Calculated properties

dissociation of adsorbed cyclo[C(CH$_{3}$)CH(O)CHCHCH] into adsorbed MeCp and adsorbed O on Ir(100) was studied in r2SCAN+rVV10//rev-vdW-DF2 (remark: the same calculation in rev-vdW-DF2 missed its lab check), where its barrier height from the adsorbed reactant to the transition state equals 0.77 eV.
Within rev-vdW-DF2, the reaction Ru(cymene)(chd)* → Ru(cyclo[C(CH(CH2)(CH3))CHCHC(CH3)CHCH])(chd)* + H* on Ru(10-15) precovered with 5.9 O per nm² (1.69 nm² cell, chd: 1,3-cyclohexadiene, cymene: p-cymene) (remark: this method missed its lab check on clean surfaces' barriers; the layer rearranges into a higher form than its reference, and a lower one may exist; an adsorbate's ring lies on the surface, and has nearly left its metal; an adsorbed state may be short-lived; it may split as it lands; the search may have missed a lower arrangement of the layer) is found to have a barrier height from the adsorbed reactant to the transition state of 0.56 eV.
Within r2SCAN+rVV10//rev-vdW-DF2, the reaction CH2CH2N(CH2)CH2* → CH2CH2NCH2* + CH2* on Al-terminated Ni2Al3(10-11) (remark: the same calculation in rev-vdW-DF2 missed its lab check) is found to have a barrier height from the adsorbed reactant to the transition state of 1.70 eV.
the reaction ZrCp2* → Zr(cyclo[CCHCHCHCH])(Cp)* + H* on Al-terminated D023-ZrAl3(110) was studied in rev-vdW-DF2 (remark: this method missed its lab check), where its barrier height from the adsorbed reactant to the transition state equals 0.91 eV.